Computed values

* C atom in an interstitial site of the asymmetric 64° (8 -9 1 12)/(3 2 -5 -18) GB in hcp Ru, ML-potential energy ranking 101 of 106 (1 = lowest energy), solute loading 0.8 atoms per nm²: DFT-PBEsol (remark: not checked against measurements) E_seg relative to the most stable site in bulk Ru (negative if bound) 0.83 eV